DFT results

Crystal, Symmetry, Theory, Calculated min. direct gap [eV]
GeSi3, R3, HSE06@PBE, 1.239